Computed values

formula	space group	case	functional	remark	result
A15 trimolybdenum silicide	-	-	DFT (LDA)	-	D(E) averaged from about 0.4 eV below to about 0.4 eV above EF 0.492 states/eV per atom
ordered Ge0.75Si0.25	R-3	-	HSE12	-	D(E) averaged from about 0.4 eV below to about 0.4 eV above EF 0.083 states/eV per atom
Cu5AsSe6	C2/m	-	DFT-PBEsol	-	D(E) averaged from about 0.4 eV below to about 0.4 eV above EF 0.470 states/eV per atom
Yb3Pd4	R-3	-	DFT-r2SCAN	doubtful	D(E) averaged from about 0.4 eV below to about 0.4 eV above EF 6.907 states/eV per atom
TaNb2	Cmmm	neutral H interstitial, 24-atom cell	optB88-vdW	-	D(E) averaged from about 0.4 eV below to about 0.4 eV above EF 1.272 states/eV per atom
Pt2AgTe3	P-3m1	-	DFT-r2SCAN	-	D(E) averaged from about 0.4 eV below to about 0.4 eV above EF 0.295 states/eV per atom
RuCo2NiAl4	P4/mmm	Pd(Ru) defect, 1 of 4 replaced	DFT-PBEsol	-	D(E) averaged from about 0.4 eV below to about 0.4 eV above EF 0.447 states/eV per atom
CrRh6Sn	P4/mmm	-	DFT-r2SCAN	-	D(E) averaged from about 0.4 eV below to about 0.4 eV above EF 0.866 states/eV per atom; spin polarisation near the Fermi level 20.50 %; maximum local spin moment 2.337 μ_B
La4Au3Ag	Pm	Ba(La) defect (site 4 of 4), 1 of 16 replaced	DFT-HSE06	-	D(E) averaged from about 0.4 eV below to about 0.4 eV above EF 0.667 states/eV per atom
BaZnGe3	I4mm	Au(Zn) defect, 1 of 5 replaced	BEEF-vdW	-	D(E) averaged from about 0.4 eV below to about 0.4 eV above EF 0.323 states/eV per atom
Zr4FeNi	I422	Co(Fe) defect, 1 of 4 replaced	DFT-r2SCAN	-	D(E) averaged from about 0.4 eV below to about 0.4 eV above EF 1.073 states/eV per atom
ZrAuIn	P63/mmc	-	r2SCAN+SOC	-	D(E) averaged from about 0.4 eV below to about 0.4 eV above EF 0.378 states/eV per atom